- monoclinic HfO2 (P21/c), S on O's site next to Sr on Hf's site, charge 0, on the O site with 3 Hf at 2.04 to 2.14 Å: r²SCAN (remark: such values missed their lab check, which had only other elements) defect-induced change in the 4f binding energy of one hafnium atom 2.7 Å from the center of the defect (initial-state model, relative to the perfect crystal) 0.31 eV, defect-induced change in the 4f binding energy of one hafnium atom 2.9 Å from the center of the defect (initial-state model, relative to the perfect crystal) 0.28 eV, defect-induced change in the 4f binding energy of one hafnium atom 3.1 Å from the center of the defect (initial-state model, relative to the perfect crystal) -0.13 eV